SrHfO₃ (space group No. 63), (010) plane strained biaxially by +1.5% by MACE-MPA-0 (machine-learned potential) → atomic volume 14 Å3/atom
Pt₄S₃Se₃Te₂ (space group No. 156) by rVV10 → compression modulus 47 GPa